Simulation summary

Compound	Symmetry	Case	Functional	Result
orthorhombic CuLa2O4	-	(001)-plane biaxial strain: -1.5%	DFT-r2SCAN	longest center-to-vertex distance in the La coordination polyhedron 2.697 angstrom; strain perpendicular to the (001) plane 1.868 %
AgCoLa2	P2_1/m, no. 11	ε_[010] = +1.5%, uniaxial	DFT-r2SCAN	longest center-to-vertex distance in the La coordination polyhedron 3.005 angstrom
La2CaBa3N4	Pm, no. 6	at 6 GPa	DFT-r2SCAN	longest center-to-vertex distance in the La coordination polyhedron 2.656 angstrom; relative volume change -14.26 %
CuLaSrS3	Cmcm, no. 63	ε_[010] = +1.6%, uniaxial	DFT-r2SCAN	longest center-to-vertex distance in the La coordination polyhedron 2.884 angstrom; mean lateral strain ε_lat -0.398 %